Computed values

| formula | space group | system | functional | remark | result |
|---|---|---|---|---|---|
| NiSi2 | Fm-3m | Na migration by the interstitial mechanism | r2SCAN meta-GGA | not checked against measurements | migration barrier in all three dimensions 2.31 eV; dissolution energy of Na at the rate-limiting saddle point (reference: bulk sodium) 5.80 eV |
| amorphous In-Ga-Zn oxide (In:Ga:Zn = 2:1:1) | - | Zn atom (with a share of the trapped electrons; neighbours O at 1.93, 1.94 and 2.04 Å; nearest metal Zn at 2.83 Å; 1.55 Å from the defect) at an O vacancy (charge 0; the missing O was bonded to 3 In and 1 Zn; nearest metals Zn at 1.5 Å, In at 2.1 Å, In at 2.1 Å, In at 2.6 Å and In at 3.5 Å) | HSE06 ΔSCF on r²SCAN geometries | not checked against measurements; a learned potential made the glass; it may ionize in a larger cell | zinc 2p core-level binding energy minus its mean value in the film without defects -0.42 eV |
| amorphous Ga-Zn oxide (Ga:Zn = 1:2) | - | O atom (neighbours Ga at 1.86 Å (which has 4 O), Ga at 1.89 Å (3 O), Zn at 1.91 Å (3 O); 2.85 Å from the defect) at an O vacancy with one H 3.8 Å away (charge -1; as H on metal; the missing O was bonded to 2 Ga and 1 Zn; the metals nearest to the vacant site are Zn at 1.7 Å, Ga at 1.8 Å, Zn at 2.1 Å, Zn at 2.4 Å and Zn at 2.8 Å) | r²SCAN ΔSCF | not checked against measurements; a learned potential made the glass; metals trap two of the electrons, and in HSE06 such forms are almost never as stable as charge +1; without the cell's charged background, about 0.2 eV higher per unit of positive charge | oxygen 1s core-level binding energy minus its mean value in the film without defects 0.03 eV |
| clean (-111) face of m-HfO2 | - | reaction SiH3(NSi2H6) → SiH3* + NSi2H6* (dissociative adsorption), 1.31 nm² supercell | RPBE//r²SCAN+rVV10 | r2SCAN+rVV10 missed its lab check on barriers; a higher saddle may lie on the way | activation energy Ea measured from the adsorbed state 0.10 eV; ΔE‡ relative to separated reactants 0.36 eV; activation energy of the backward reaction 0.73 eV; overall reaction barrier, taken as the largest uphill energy difference from any earlier to any later state 0.36 eV |
| 3C-SiC (space group F-43m) doped with 3.0×10²¹ cm⁻³ V occupying 6.25% of the Si sites | - | neutral dopants in a periodic supercell, lattice constants fixed at the undoped r2SCAN values, -42m site symmetry, without SOC | r2SCAN meta-GGA | not checked against measurements; another form is close in energy, and other methods may prefer it | average energy of the spin-minority V d-derived level within the conduction band, referenced to the valence-band maximum 3.40 eV; bottom of the minority-spin vanadium d level in the conduction band above the valence band edge 2.30 eV; highest energy of the minority-spin V d-like states in the conduction band above the top of the valence band 4.60 eV; fractional occupation of the conduction-band V d level in the minority spin channel 0.0 %; localisation on V of the minority-spin V d level resonant in the conduction band 64 % |
| β-Si3N4(10-10) covered with NH2 (4.5 nm⁻²) and NH (4.5 nm⁻²) | - | band of the Si-N stretch of NH2 bonded to Si (mixed with the antisymmetric Si-N stretch of NH bonded to two Si; 4 modes per cell) at the reacting site before the step N-H* + Hf(NMe2)4 → N-Hf(NMe2)3* + HNMe2, cell area 1.3 nm² | rev-vdW-DF2 | such values missed their lab check in r2SCAN+rVV10 | ω_harm (intensity-weighted mean) 827 cm⁻¹ |
| amorphous form of Ga2O3 | - | Ga atom (bonded to 4 O at 1.84 to 1.90 Å) (the higher in coupling of 2 such), defect-free, melt-quenched sample 7 | r2SCAN meta-GGA | such values missed their lab check; a learned potential made the glass | NQCC C_Q for Ga-71 13.6 MHz; electric field gradient asymmetry parameter 0.72 |
| amorphous SiC:H dielectric whose H atomic fraction is 42% (represented by Si40C44H60) | - | reaction Si-H + H2S → Si-SH + H2 of one molecule with one Si-H bond, attack at Si bearing 1 H and 3 C, leaving H attached to 1 Si, at one 1.49 Å bond selected for a low-energy product | rev-vdW-DF2 on r²SCAN+rVV10 geometries | barely checked against measurements; the glass is a bond-switching model; probably about 0.2 eV too low, to judge by coupled cluster on molecules | relative TS energy ΔETS (w.r.t. the gas-phase reactant and guest-free glass) 1.90 eV; activation energy Ea from the lowest-energy pre-reaction state at the bond 1.20 eV |